Formula	Method	Remark	200 °C forward rate constant, log10(k/s⁻¹)	300 °C forward rate constant, log10(k/s⁻¹)	400 °C forward rate constant, log10(k/s⁻¹)	log10 of the reverse rate constant in s⁻¹ at 300 °C, per site at unit coverages
CH3NH* dissociation to CH3N* + H* at the (10-15) surface of ruthenium	harmonic transition-state theory on RPBE//rev-vdW-DF2	-	3.5	5.2	6.5	3.1
RhCl(CO)* dissociation to Rh(CO)* + Cl* at the (211) surface of rhodium	harmonic transition-state theory on r2SCAN+rVV10//rev-vdW-DF2	the same calculation in rev-vdW-DF2 missed its lab check on barriers; the slab's lower magnetic state isn't used	10.4	10.9	11.2	9.7